DFT results

- baddeleyite-type HfO₂, tin at the hafnium position adjacent to zirconium at the hafnium position, charge -2, atom: Zr with 7 O at 1.98 to 2.28 Å, part of the defect: DFT (r2SCAN) Bader charge of Zr (ground state) 2.62 e
- HfZrO4 (Pc), La on Hf's site next to a vacancy of O, polar orthorhombic phase, Hf and Zr in alternate (001) planes, charge -3, on the O site with 2 Hf at 2.04 to 2.13 Å and 1 Zr at 2.17 Å, atom: Zr with 6 O at 2.07 to 2.58 Å, 2.0 Å from the defect: DFT (r2SCAN) (remark: the vacancy's electrons may be shared out unevenly) Bader charge of Zr (ground state) 1.81 e, change in the Bader charge of Zr (from the perfect crystal) -0.86 e
- SiO₂(101) (α-cristobalite, 4.9 F nm⁻²), Zr atom (in C9H17N2Zr; bonded to 2 N and 5 C, and to F of the surface) of reacted ZrCp(NMe2)3 (split into C9H17FN2Zr (with F from the slab, with no bond to the surface) and C2H6N (on Si)), coverage 0.61 per nm²: r2SCAN on r2SCAN+rVV10 geometries (remark: other products may be lower) Bader charge of Zr (ground state) 2.35 e, Bader charge of Zr (with the core hole, counting its charge) 2.26 e, adsorbate's gain of Bader electrons with the core hole (which overstates the charge transfer) 0.13
- CMo (No. 187), vacancy-mediated zirconium diffusion, on Mo's site, paired with a vacancy of Mo: DFT (r2SCAN) Bader charge of Zr (at the transition state) 1.87 e, magnetic moment of Zr (at the transition state) 0 μB, relaxation volume (at the transition state) 5.6 Å³, shortest Zr-C distance (at the transition state) 2.23 Å, shortest Zr-Mo distance (at the transition state) 2.84 Å
- Al₃Sc (No. 221), vacancy-mediated zirconium diffusion, starting from Zr on Al's site and a vacancy of Al, whose lowest pair has Zr moved to Sc's site: DFT (r2SCAN) Bader charge of Zr (at the transition state) 0.48 e, magnetic moment of Zr (at the transition state) 0 μB, relaxation volume (at the transition state) 15.3 Å³, shortest Zr-Al distance (at the transition state) 2.84 Å, shortest Zr-Sc distance (at the transition state) 2.97 Å
- a-InGaZnO₄ functionalized with OH at 6.9 groups/nm², Zr atom (in C12H33N4Zr; bonded to 4 N, and to 2 O of the surface) of reacted Zr(NEtMe)4 (turned into C12H33N4Zr (with H from the slab, on Ga and O)), coverage 0.43 per nm²: r2SCAN on r2SCAN+rVV10 geometries (remark: one small patch, and a learned potential made the glass; the surface is metastable, as it has a lower form; other products may be lower) Bader charge of Zr (ground state) 2.50 e, Bader charge of Zr (with the core hole, counting its charge) 2.44 e, adsorbate's gain of Bader electrons with the core hole (which overstates the charge transfer) 0.34
- substitutional zirconium on an ruthenium site in a-Ru₃₇Ta₃₇N₂₆, mean over sites: DFT (r2SCAN) (remark: a learned potential made the glass) Bader charge of Zr 1.48 e, Bader volume of Zr 12.9 Å³, magnetic moment of Zr 0 μB, distance from Zr to its nearest atom 2.42 Å